{"compound": "Cs₂Rb₆K₆Si₄Te₃F₂₄", "space_group": "#166", "system": "(0001) slab", "method": "r²SCAN", "ionisation potential from a semi-local functional [eV]": 2.67, "χ (semilocal DFT) [eV]": 0.07}
{"compound": "SrTa₂O₆", "space_group": "#162", "system": "(0001) slab, against: SiC", "method": "r²SCAN", "ionisation potential from a semi-local functional [eV]": 5.17, "χ (semilocal DFT) [eV]": 0.18}
{"compound": "CsMgScSe₂S", "space_group": "#10", "system": "(1 0 0) slab, atoms: as cut", "method": "r2SCAN+rVV10", "ionisation potential from a semi-local functional [eV]": 4.58, "χ (semilocal DFT) [eV]": 3.19}
{"compound": "ordered Mg₀.₈Cd₀.₂Te", "space_group": "#82", "system": "(2 1 0) slab, atoms: as cut, against: water", "method": "r2SCAN+rVV10", "ionisation potential from a semi-local functional [eV]": 5.25, "χ (semilocal DFT) [eV]": 2.58, "height of the semi-local DFT conduction band edge above the water reduction level at pH 7 [eV]": 1.45, "semilocal DFT driving force for water oxidation at pH 7 [eV]": -0.01, "minimum band-edge margin for straddling the water redox potentials at neutral pH at the semi-local level [eV]": -0.01}
{"compound": "Gd₂Hf₂O₇", "space_group": "#227", "system": "(2 1 1) slab, against: SiC", "method": "r²SCAN", "remark": "a learned potential puts a cut that couldn't be used 0.49 J/m² lower", "ionisation potential from a semi-local functional [eV]": 5.90, "χ (semilocal DFT) [eV]": 1.94}
{"compound": "LiAgF₆", "space_group": "#148", "system": "(011̄2) slab", "method": "r2SCAN+rVV10", "ionisation potential from a semi-local functional [eV]": 10.41, "χ (semilocal DFT) [eV]": 8.64}
{"compound": "Ac₅Mg₂AlSi₂N₁₀", "space_group": "#11", "system": "(0 0 1) slab", "method": "r2SCAN+rVV10", "ionisation potential from a semi-local functional [eV]": 2.70, "χ (semilocal DFT) [eV]": 1.57}
{"compound": "VO(AsO₄)", "space_group": "#85", "system": "(0 0 1) slab", "method": "r2SCAN+rVV10", "ionisation potential from a semi-local functional [eV]": 9.10, "χ (semilocal DFT) [eV]": 6.79}
{"compound": "Ba₄Sr₃O₂(O₂)₅", "space_group": "#12", "system": "(0 0 1) slab", "method": "r²SCAN", "remark": "the crystal distorts in a learned potential", "ionisation potential from a semi-local functional [eV]": 1.55, "χ (semilocal DFT) [eV]": -0.85}
{"compound": "CsAlMo₂O₈", "space_group": "#164", "system": "(0001) slab", "method": "r2SCAN+rVV10", "ionisation potential from a semi-local functional [eV]": 6.19, "χ (semilocal DFT) [eV]": 1.83}
{"compound": "Ta₂Mo₂O₁₁", "space_group": "#166", "system": "(0001) slab", "method": "r2SCAN+rVV10", "ionisation potential from a semi-local functional [eV]": 9.01, "χ (semilocal DFT) [eV]": 5.91}
{"compound": "La₆YBiO₁₂", "space_group": "#148", "system": "(213̄4) slab", "method": "r2SCAN+rVV10", "remark": "about 0.7 eV less on a face of like energy", "ionisation potential from a semi-local functional [eV]": 3.88, "χ (semilocal DFT) [eV]": 0.58}
{"compound": "ZnTi2O2(AsO4)2", "space_group": "P21/c", "system": "(100) surface, against: Si", "method": "r2SCAN+rVV10", "remark": "about 0.4 eV less on a face of like energy", "ionisation potential from a semi-local functional [eV]": 8.22, "χ (semilocal DFT) [eV]": 4.70}
{"compound": "Sc₂HfPt₃SnSb₂", "space_group": "#119", "system": "(0 0 1) slab", "method": "r2SCAN+rVV10", "ionisation potential from a semi-local functional [eV]": 4.19, "χ (semilocal DFT) [eV]": 3.38}
{"compound": "ordered Rb₀.₂₅Na₀.₅Li₀.₂₅ScO₂", "space_group": "#194", "system": "(0001) slab", "method": "r²SCAN", "ionisation potential from a semi-local functional [eV]": 1.09, "χ (semilocal DFT) [eV]": -3.10}
{"compound": "AlGeAsO₆", "space_group": "#102", "system": "(1 0 0) slab", "method": "r2SCAN+rVV10", "ionisation potential from a semi-local functional [eV]": 8.64, "χ (semilocal DFT) [eV]": 5.90}
{"compound": "K2SeS4", "space_group": "C2", "system": "(001) surface", "method": "r2SCAN+rVV10", "ionisation potential from a semi-local functional [eV]": 5.12, "χ (semilocal DFT) [eV]": 3.30}
{"compound": "KYO2", "space_group": "R-3m", "system": "(10-14) surface", "method": "r2SCAN+rVV10", "ionisation potential from a semi-local functional [eV]": 4.42, "χ (semilocal DFT) [eV]": -0.09}
{"compound": "Hg3CdSn4(BO3)8", "space_group": "R-3", "system": "(10-11) surface", "method": "r2SCAN+rVV10", "remark": "about 1.4 eV less on a face of like energy", "ionisation potential from a semi-local functional [eV]": 7.66, "χ (semilocal DFT) [eV]": 5.08}
{"compound": "KW₂O₄F₅", "space_group": "#13", "system": "(0 0 1) slab", "method": "r2SCAN+rVV10", "ionisation potential from a semi-local functional [eV]": 9.49, "χ (semilocal DFT) [eV]": 6.18}
{"compound": "YSc₃Rh₄Te₄", "space_group": "#215", "system": "(1 0 0) slab", "method": "r2SCAN+rVV10", "remark": "about 0.3 eV less on a face of like energy", "ionisation potential from a semi-local functional [eV]": 3.70, "χ (semilocal DFT) [eV]": 2.88}
{"compound": "CsYZnTe₃", "space_group": "#63", "system": "(1 0 0) slab, atoms: as cut", "method": "r2SCAN+rVV10", "ionisation potential from a semi-local functional [eV]": 4.45, "χ (semilocal DFT) [eV]": 2.72}
{"compound": "Na2Ba2O3", "space_group": "R-3m", "system": "(0001) surface", "method": "r2SCAN+rVV10", "remark": "about 0.6 eV more on a face of like energy", "ionisation potential from a semi-local functional [eV]": 2.77, "χ (semilocal DFT) [eV]": -0.38}
{"compound": "La₂Hf₂O₇", "space_group": "#4", "system": "(0 0 1) slab, against: InP", "method": "r²SCAN", "ionisation potential from a semi-local functional [eV]": 5.98, "χ (semilocal DFT) [eV]": 1.15}